First-principles data

According to LDA, Pb₂HfZrO₆ in #123 (remark: doubtful) has an electron effective mass of 0.26 m0.

According to rSCAN, perovskite potassium zinc fluoride (uniaxial strain ∥ [001]: +2%) has an electron effective mass of 0.46 m0.

According to r2SCAN, ScTlS₂ in #194 ([0001]–[11̄00] shear strain: +3.6%) (remark: doubtful) has an electron effective mass of 1.01 m0.

At the r2SCAN level, Sc2GaAlO6 in P-6m2 (-3.6% biaxial strain in the (0001) plane, other dimensions held) shows an electron effective mass of 0.64 m0.

According to r2SCAN, PbSbAsO₆ in #149 has an electron effective mass of 0.38 m0.

At the GLLB-SC level, Cd₄P₆ICl in #5 ((010) plane strained biaxially by -1.6%) shows an electron effective mass of 0.33 m0.

At the BLYP level, K2TaNbO6 in Pm shows an electron effective mass of 0.46 m0.

At the PBEsol level, CSi13 in R3 shows an electron effective mass of 0.27 m0.

At the GLLB-SC level, PF5 in P63/mmc (+6.75% shear strain between [1-100] and [0001]) shows an electron effective mass of 0.87 m0.

According to PBEsol, Mg₅ZnO₆ in #157 ((101̄0) plane strained biaxially by +2%) has an electron effective mass of 0.32 m0.

At the PBE level, Na₂In₂GeS₆ in #9 (under uniaxial strain of +2.25% in the [100] direction, other dimensions fixed) shows an electron effective mass of 0.29 m0.

At the PBEsol level, BaLi2Se2 in I4/mmm (remark: doubtful) shows an electron effective mass of 0.44 m0.

At the PBEsol level, TaNbO₅ in #26 (uniaxial strain ∥ [100]: -4.5%) shows an electron effective mass of 0.62 m0.

At the PBEsol level, Pb₂TiHfO₆ in #99 (remark: doubtful) shows an electron effective mass of 0.80 m0.

According to PBE, B1 silver chloride has an electron effective mass of 0.27 m0. Experimentally, AgCl (Fm-3m) has an electron mass of 0.43 m_e.

According to PBEsol+D3(BJ), ordered Ge₁.₅Si₁.₅N₄ in #6 (uniaxial strain ∥ [001]: +0.5%) has an electron effective mass of 0.37 m0.

According to PBE+D3(BJ), Mo₄S₄SeTe₃ in #8 ((100) plane strained biaxially by -1.6%) (remark: doubtful: the gap is so narrow that the bands may be inverted) has an electron effective mass of 0.53 m0.

At the LDA level, fluorite-type tin dioxide (in the unit cell of ZrO₂) shows an electron effective mass of 0.13 m0. When unstrained SnO2 (P42/mnm) is measured, the electron mass is 0.3 m_e (density-of-states).

At the PBE+D3(BJ) level, β-zirconium nitride iodide shows an electron effective mass of 0.89 m0.

At the BLYP level, zinc-blende ZnO ((111) plane strained biaxially by +3%) shows an electron effective mass of 0.12 m0. As measured, unstrained ZnO (P63mc) has an electron mass of 0.29 m_e (single crystal, polaron mass, nearly isotropic, cyclotron resonance).

At the PBE+D3(BJ) level, ordered Ga₀.₇₅Al₀.₂₅N in #6 ((001) plane strained biaxially by -0.75%) shows an electron effective mass of 0.21 m0.

At the r²SCAN+rVV10 level, WMo3S8 in Imm2 (+3% biaxial strain in the (010) plane) shows an electron effective mass of 0.59 m0.

At the PBE level, LiCuO in #67 shows an electron effective mass of 0.53 m0.

At the PBEsol level, ScBa₂NbO₆ in #123 (remark: doubtful) shows an electron effective mass of 0.43 m0.